With CCSD(T)//ωB97X-D3(BJ), we obtain for the gas-phase ion-pair formation e⁻ + AlH(NHMe) → AlH⁻ + NHMe⁺ (rearranged) + e⁻ (remark: not checked against measurements) a minimum energy thermochemically required for the reaction at 0 K of 8.51 eV.

With scalar-relativistic ωB97M-V, we obtain for an isolated neutral S–Rb atom pair (lowest-lying state found, central collision (b = 0), energy in the centre-of-mass frame) (remark: not checked against measurements) a closest-approach distance at 1 eV of 1.976 Å, a closest-approach distance at 3 eV of 1.857 Å, a closest-approach distance at 10 eV of 1.619 Å, a closest-approach distance at 30 eV of 1.340 Å, a closest-approach distance at 100 eV of 1.050 Å and a closest-approach distance at 300 eV of 0.775 Å.

Calculations on I trapped at a vacancy of N in TiN in Fm-3m (I coordinated by 6 Ti and 12 N) with r2SCAN yield a Bader charge on I of -0.56 e and a Bader atomic volume of iodine of 19.6 Å3.

With HSE06 on r2SCAN geometries, we obtain for an O atom (bonded to 4 In; 3.76 Å from the defect) at an O vacancy holding one H (charge -1; as H on metal; the missing O was bonded to 3 In; nearest metals In at 1.8 Å, In at 2.0 Å, In at 2.5 Å, Zn at 2.6 Å and In at 3.6 Å) in amorphous In-Ga-Zn oxide (In:Ga:Zn = 3:1:1) (remark: such values missed their lab check; a learned potential made the glass; metals trap two of the electrons, and in HSE06 such forms are almost never as stable as charge +1; the sign means little, as η is near 1) a ¹⁷O quadrupole coupling C_Q (eQV_zz/h) of 3.12 MHz.

With PBEsol, we obtain for the Σ19 [1-10] symmetric tilt grain boundary with (116) boundary planes in IrAl (CsCl structure) (remark: not checked against measurements) a work of separation of the interface of 4.34 J m⁻².

Calculations on Mn at the Σ11 (113)[1-10] symmetric tilt grain boundary in fcc Ir (substituting for Ir, 1.17 solute atoms per nm²) with LDA + Landauer transport (remark: the same calculation in r2SCAN missed its lab check on pure metals' clean boundaries; what a magnetic solute adds depends strongly on the functional; may not be converged) yield a RA_↑ of 0.589 fΩ m² and a spin-down areal resistance of 0.653 fΩ m².

With r2SCAN, we obtain for wurtzite AlN with Zn on 16.7% of the cation sites and Zr on 16.7% of the cation sites (stress-free, one quasi-random Al32Zn8Zr8N48 cell, single domain) (remark: not checked against measurements) a C11 of 313 GPa, a C12 of 140 GPa, a C13 of 120 GPa, a C33 of 266 GPa and a C44 of 93 GPa.

With ωB97M-V/SMD//B3LYP-D4, we obtain for the scission of the B–O bond in the borosilicate glass model cluster B(OH)F-OSi(OH)3 by aqueous HF2⁻ (3 additional explicit H₂O, etchant at 1 mol L⁻¹, associative reaction path) (remark: this method missed its lab check) a gas-phase electronic term ΔE‡_gas of the Gibbs energy of activation at 25 °C of 5.4 kJ/mol, a continuum solvation component of the Gibbs free energy barrier at 25 °C of 42.2 kJ/mol, a zero-point energy contribution to the Gibbs free energy of activation at 25 °C of 4.9 kJ/mol, a ΔH‡_thermal (25 °C, excl. ZPE) of -1.7 kJ/mol and an entropic barrier −TΔS‡ at 25 °C of 3.4 kJ/mol.

With RPBE + Boltzmann transport, we obtain for tetragonal SnP (remark: the same calculation in r2SCAN missed its lab check) an a-axis phonon-limited resistivity at 295 K of 7.56 μΩ-cm, a phonon-limited electrical resistivity along c at 295 K of 68.2 μΩ-cm and a ρph,avg at 295 K (average over directions) of 10.7 μΩ-cm.

With scalar-relativistic ωB97M-V, we obtain for an isolated neutral Ca–Tl atom pair (lowest electronic state found, relative to the separated-atom limit) (remark: not checked against measurements; lacks spin-orbit coupling, which matters here) a two-body interaction energy at 1.6 Å separation of 20.34 eV, a two-body interaction energy at 1.8 Å separation of 10.35 eV, a two-body interaction energy at 2 Å separation of 5.262 eV, a two-body interaction energy at 2.2 Å separation of 2.627 eV, a two-body interaction energy at 2.4 Å separation of 1.306 eV and a two-body interaction energy at 2.6 Å separation of 0.496 eV.

Calculations on the model's 6 O atoms bonded to one Hf and one Si in the amorphous SiO2 on the channel's upper face in a stack of HfO2/SiO2 dielectric stack on the (001) surface of Si0.75Ge0.25 constrained in plane to the Si lattice constant with PBEsol on HSE06 geometries (remark: atoms' shifts narrowly missed their lab check; one small model of the interface; the alloy is an ordered stand-in) yield a site-averaged O 1s core-level binding-energy shift (initial-state approximation, referenced to the mean inside the amorphous SiO2 layer on the upper face of the channel) of -0.51 eV, a lowest initial-state O 1s XPS shift from the average binding energy inside the amorphous SiO2 on the top side of the channel of -0.94 eV and a max. initial-state O 1s BE shift vs. the mean line inside a-SiO2 on the channel's top face of -0.14 eV.

With HSE06 on r2SCAN geometries, we obtain for an O atom (neighbours Ga at 1.87 Å (which has 4 O), Zn at 1.88 Å (4 O), In at 2.07 Å (3 O); 3.45 Å from the defect) at an O vacancy holding one H (charge 0; as H on metal; the missing O was bonded to 2 Ga and 2 Zn; nearest metals Ga at 1.7 Å, Zn at 2.5 Å, Ga at 2.9 Å, In at 3.3 Å and Zn at 3.5 Å) in low-density a-InGaZnO4 model with ρ = 5.24 g·cm⁻³ (remark: not checked against measurements; a learned potential made the glass; this form is never the stable one in HSE06) a Fermi contact coupling A_iso of ¹⁷O of -50.2 MHz, a smallest-magnitude ¹⁷O A-tensor principal component of -40.2 MHz, a ¹⁷O hyperfine tensor eigenvalue of second-largest magnitude of -40.6 MHz and a largest-magnitude principal component of the oxygen-17 hyperfine interaction of -69.8 MHz.

With ωB97X-D3(BJ), we obtain for gaseous TiF2Cl (name: chlorodifluorotitanium) a harmonic vibrational frequency of mode 1 of 6 (ascending order) of 107 1/cm, a harmonic vibrational frequency of mode 2 of 6 (ascending order) of 131 1/cm, a harmonic vibrational frequency of mode 3 of 6 (ascending order) of 174 1/cm, a harmonic vibrational frequency of mode 4 of 6 (ascending order) of 448 1/cm, a harmonic vibrational frequency of mode 5 of 6 (ascending order) of 716 1/cm and a harmonic vibrational frequency of mode 6 of 6 (ascending order) of 768 1/cm.

With r2SCAN, we obtain for an In atom (bonded to 5 O at 2.06 to 2.19 Å) in amorphous 3:1:2 indium-gallium-zinc oxide (quenched sample no. 1, free of defects) (remark: such values missed their lab check, which had only other elements; a learned potential made the glass) a C_Q (e²qQ/h) of ¹¹⁵In of 130 MHz and an electric-field-gradient (EFG) asymmetry η of 0.85.

With rev-vdW-DF2//r2SCAN+rVV10, we obtain for the reaction [C5H4N]* + Ru(tmm)(CO)3 → [C5H4N]Ru(tmm)(CO)2* + CO (Ru(tmm)(CO)3 = tricarbonyl(trimethylenemethane)ruthenium) at a full inhibitor layer of pyridine (bound by pyridine → C5H4N* + ½ H2; 4.7 per nm²), less one molecule per cell, on clean (110) surface of tungsten (slab cell with a surface area of 1.48 nm²) (remark: not checked against measurements; a structure isn't fully relaxed; from a constrained structure, not a true saddle; the true top may be higher) a ΔE‡ relative to the separated reactants of 0.71 eV and an activation energy Ea referenced to the adsorbed state of 1.39 eV.

With a collision-limit estimate on r2SCAN-D4//PBE0-D3(BJ), we obtain for the gas-phase reaction Hf(NMe2)3(NSi2H6) → Hf(NMe2)3 + NSi2H6 (NSi2H6: disilylamido) (remark: not checked against measurements) a log10 of the upper-bound first-order rate constant (s⁻¹) in the high-pressure limit at 200 °C of -31.3, a log10 of the upper-bound first-order rate constant (s⁻¹) in the high-pressure limit at 300 °C of -22.4 and a log10 of the upper-bound first-order rate constant (s⁻¹) in the high-pressure limit at 400 °C of -16.2.

With r2SCAN, we obtain for Al3Sc in Pm-3m (L1_2 phase, under uniaxial tensile stress along [110]) an initial modulus of elasticity of 198 GPa.

Calculations on the reaction Co(PF3)2* → Co(PF3)* + PF3* on Al/Co-terminated CoAl(110) with harmonic transition-state theory on RPBE//rev-vdW-DF2 (remark: an earlier saddle may be higher; the saddle is mainly another motion than the bond's breaking) yield a log10 of the rate constant of the forward reaction in s⁻¹ at 200 °C of 10.7, a log10 of the rate constant of the forward reaction in s⁻¹ at 300 °C of 11.0, a log10 of the rate constant of the forward reaction in s⁻¹ at 400 °C of 11.3 and a log10(k_rev/s⁻¹) at 300 °C, per site at unit coverages of 7.4.

Calculations on ZrO2:Ti (Pca2₁, Ti on 6.25% of cation sites) (stress-free boundary conditions, one quasirandom Zr30Ti2O64 simulation cell, whole-cell polarization switching that swaps polar and spacer layers) with LDA (remark: not checked against measurements) yield a relative energy of the reversed state (initial state = 0, dopants not redistributed) of 0.0 meV per formula unit and a spontaneous polarization Ps (half the switched charge along c) of 56.7 μC/cm².

Calculations on C on O's site in monoclinic HfO2 in P21/c (in its lowest form at each charge) with HSE06 (remark: the supercell may bias an open shell's anisotropy; not checked against measurements) yield a ΔE_form at ε_vol = -1.5% (hydrostatic), q = +1, EF at VBM of 44 meV, a ΔE_form at ε_vol = +1.5% (hydrostatic), q = +1, EF at VBM of -48 meV, a ΔE_form (-2% biaxial strain, (001) plane, q = +1, EF at VBM) of 127 meV, a ΔE_form (+2% biaxial strain, (001) plane, q = +1, EF at VBM) of -209 meV, a strain-induced shift in formation energy for charge state q = +1 with EF at the valence band maximum, uniaxial stress along [100], ε = -1% of 14 meV and a strain-induced shift in formation energy for charge state q = +1 with EF at the valence band maximum, uniaxial stress along [100], ε = +1% of -23 meV.

Calculations on gaseous GeBr2I2 (name: dibromodiiodogermane) with binary-encounter-Bethe (BEB) theory on Hartree-Fock orbitals with an ωB97M-V threshold (remark: not checked against measurements) yield a total ionisation cross section σ_ion for 70 eV electrons of 20.1 Å², a total ionisation cross section σ_ion for 100 eV electrons of 18.6 Å², a total ionisation cross section σ_ion for 200 eV electrons of 13.6 Å², a total ionisation cross section σ_ion for 500 eV electrons of 7.50 Å² and a total ionisation cross section σ_ion for 1000 eV electrons of 4.43 Å².

With optB88-vdW//r2SCAN+rVV10, we obtain for the reaction RuO4 → RuO4* (between the inhibitors) at a full inhibitor layer of 1-hexyne (bound by BuCCH → C6H9* + ½ H2; 6.1 per nm²) on bare Cu(111) (1.48 nm² cell) (remark: not checked against measurements; the inhibitors move aside, over an unknown barrier; the top may be a constrained point on the way into the layer) a ΔE‡ relative to the separated reactants of 0.32 eV.

Calculations on the reaction N-H* + HfCp2Cl2 → N-Hf(C5H5)2Cl* + HCl (HfCp2Cl2 = dichlorobis(cyclopentadienyl)hafnium) at a full inhibitor layer of acetic acid (bound by AcOH + NH2* → C2H3O2* + NH3; 4.3 per nm²) on amorphous Si3N4 with 4.3 NH2 and 4.3 NH per 100 Å² of surface (cell footprint 1.16 nm², gas pressure set to 10 Pa) with transition-state theory on r2SCAN+rVV10 (remark: not checked against measurements; a higher saddle may lie on the way; a spectator ligand has slipped on or left its metal; its edge-sharing tetrahedra may be unusually reactive; one patch of a glass that a learned potential made; the slab has a lower form; with estimated vibrations) yield a log10(ν / s⁻¹) of the reaction out of the adsorbed state at 250 °C of 11.3 and a log10 k_fwd (k_fwd in s⁻¹, adsorbed reactant) at 250 °C of -23.3.

With r2SCAN, we obtain for an O atom (bonded to 4 Zn; 3.31 Å from the defect) at an O vacancy holding one H (charge -1; as H on metal; the missing O was bonded to 2 In and 2 Zn; nearest metals Zn at 1.6 Å, In at 1.9 Å, Zn at 2.3 Å, In at 2.8 Å and Zn at 3.5 Å) in amorphous 1:1:2 indium-gallium-zinc oxide (remark: not checked against measurements; a learned potential made the glass; metals trap two of the electrons, and in HSE06 such forms are almost never as stable as charge +1; without the cell's charged background, about 0.2 eV higher per unit of positive charge; with the core hole its sign may differ) an initial-state O 1s core-level binding energy shift relative to the O average in the defect-free film of -0.09 eV and an initial-state O 1s core-level shift (CLS) from the same atom's binding energy in the pristine structure of -0.18 eV.

Calculations on a parallel bilayer of InSe in AbbA AbbA stacking (εxx = εyy = -1%, atomic planes listed from the bottom, A/B/C for anions and a/b/c for cations) with LDA (remark: not checked against measurements) yield a relative stacking energy (AbbA BccB set to zero) of 76.22 meV per unit cell and a d_int (distance between the layers' facing atomic planes) of 3.693 Å.

With PBEsol, we obtain for Hf3AlN in Cmcm (r2SCAN-relaxed structure, a < c < b) a ballistic conductance per unit area across the (001) plane of 0.443 ×10¹⁵ S/m², a ballistic conductance per unit area across the (100) plane of 0.715 ×10¹⁵ S/m², a ballistic conductance per unit area across the (010) plane of 0.236 ×10¹⁵ S/m², a ballistic conductance per unit area across the (110) plane of 0.690 ×10¹⁵ S/m², a ballistic conductance per unit area across the (101) plane of 0.688 ×10¹⁵ S/m² and a ballistic conductance per unit area across the (011) plane of 0.387 ×10¹⁵ S/m².

Calculations on Ti on Si's site in diamond cubic Si in Fd-3m (charge -1, spin 1/2, about D2d symmetry, nucleus: Ti with 4 Si at 2.50 Å, part of the defect and with the most spin) with HSE06 (remark: sensitive to the k-mesh) yield a Voronoi spin population of the atom of 0.903 electrons, a s-orbital spin population in the atom's PAW sphere of 0.010 electrons, a p-projected spin magnetization within the atom's PAW sphere of 0.003 electrons and a d-orbital spin population in the atom's PAW sphere of 0.754 electrons.

With r2SCAN+rVV10//rev-vdW-DF2, we obtain for scission of a ring bond in cyclo[C(CH3)(O)CHCHCHCH]*, yielding CH3C(O)CHCHCHCH*, on Rh(211) (remark: not checked against measurements; the slab's lower magnetic state isn't used) a ΔE of reaction with adsorbates at infinite separation of -0.43 eV.

With r2SCAN with HSE06 band edges, we obtain for C in an interstitial position (C_i) in YAl3N4 in Cm (chemically ordered alloy) (remark: a lower state may be missing; an unsure finite-size correction; the host's gap may be too narrow) a transition level ε(4+/2+) measured from the VBM of 0.75 eV and a transition level ε(4+/2+) measured down from the CBM of 2.96 eV.

Calculations on the first transition state in the aqueous cleavage of the Si-O bond of SiF3-OSiH3 (a cluster model of SiO2) by HF with HCl (3 further explicit waters, etchant at 1 mol/L, its parts already together, associative path; at this point: Si-F forms and H transfer) with B3LYP-D4/C-PCM yield a distance between the central Si and the leaving O of 1.596 Å, an imaginary-mode frequency νi (magnitude) of 147 1/cm, a r(Si–F, forming) of 2.274 Å and an entering group–reaction centre–leaving group angle of 82 deg.

Calculations on beryllium in place of an tantalum atom in amorphous Ta2N (arithmetic mean over sites) with PBEsol on r2SCAN geometries (remark: not checked against measurements; a learned potential made the glass; only 2 sites gave a value; sites were chosen for an easy hop of the host's atom) yield an attractive interaction energy with a neighbouring Ta vacancy (negative if repulsive) of 0.39 eV and a ΔQ relative to Ta self-diffusion (ΔEm − Eb, vacancy mechanism, Eb > 0 for attraction) of -0.64 eV.

Calculations on the gas-phase dissociative electron attachment e⁻ + SiCpH → SiCp + H⁻ with PBE0-D3(BJ)//ωB97X-D3(BJ) (remark: not checked against measurements) yield a minimum energy thermochemically required for the reaction at 0 K of 2.36 eV.